1. GeCSi10 in Cm, #8: r²SCAN (remark: doubtful: the cell and its end members may not have kept one structure) ΔH_mix relative to GeSi5 (C2/m) and CSi5 (C2/m) -79.81 meV/atom